Calculated properties

DFT (LDA) run on ordered Si0.5Ge0.5 (001) surface (Pmma, no. 51), 16.5 Å layer with hydrogen surface passivation finished: film thickness t between the outermost non-hydrogen atom centers = 15.00 Å, minimum interatomic distance excluding H atoms = 2.351 Å
DFT (PBEsol) run on 4H-germanium (0001) surface, 13.2 Å layer with hydrogen surface passivation finished: film thickness t between the outermost non-hydrogen atom centers = 10.55 Å, minimum interatomic distance excluding H atoms = 2.442 Å